Computed values

* LaAlO₃ (amorphous), reaction Al-O + HCl → Al-Cl + H-O of one molecule with one Al-O bond, product, typical Al–O bond of 1.76 Å, attacked Al: 4 O, leaving O: 2 Al, 1 La at 120°, 134° to the bond: r²SCAN+rVV10 (remark: a learned potential made the glass; other bonds change too; the molecule falls apart with no barrier; the attacked bond doesn't fully break) Al(attacked)–O(leaving) distance 1.91 angstrom, distance between the attacked Al and the Cl of the molecule 2.38 angstrom, Cl(molecule)–H(transferred) distance 2.89 angstrom, r(leaving O···transferred H) 0.99 angstrom
* HfAl₂O₅ (amorphous), reaction Al-O + H2 → Al-H + H-O of one molecule with one Al-O bond, in the reaction product formed at one typical 1.82 Å bond, where the attacked Al had 5 O ligands and the departing O bound 3 Al at 98° and 132° to that bond: r²SCAN+rVV10 (remark: a learned potential made the glass; other bonds change too; the attacked bond doesn't fully break) Al(attacked)–O(leaving) distance 2.01 angstrom, r(Al_attacked–H_mol) for the molecule's attacking atom 1.68 angstrom, H(attacking)–H(transferred) distance 2.94 angstrom, r(leaving O···transferred H) 0.98 angstrom